r²SCAN+rVV10 predicts that Lu substituting for Sn in cubic BaSnO3 (space group Pm-3m) (1 in 8) (remark: doubtful) has a net spin magnetisation per cell of 0.323 μB and a highest spin magnetic moment among all atomic sites of 0.026 μB.

PBEsol+U predicts that Ti_Ge in monoclinic GeCu2O4 (space group C2/c, no. 15) (1 out of 4) has a net spin magnetisation per cell of 0.000 μB and a highest spin magnetic moment among all atomic sites of 0.690 μB.

rVV10 predicts that Ga_Zn (site 1 of 2) in rhombohedral Zn2In2S5 (space group R3m, no. 160) (1 out of 8) (remark: doubtful) has a net spin magnetisation per cell of 0.308 μB and a highest spin magnetic moment among all atomic sites of 0.028 μB.

N12 gives Pt substituting for Cu in CuPN2 (space group I-42d) (1 in 8) a net spin magnetisation per cell of 0.999 μB and a highest spin magnetic moment among all atomic sites of 0.530 μB.